Formula & Space group & System & Functional & Ionisation energy [eV] & experiment \\
\hline
hexagonal CdS & - & (10-10) surface, 7.2 Å thick layer & DFT-PBE & 5.9 & CdS (P63mc): ionisation energy 7.21 eV \\
monoclinic Li3AlGa2S6 & C2 & ultrathin sheet, 3L & PBE+D3(BJ) & 6.7 & - \\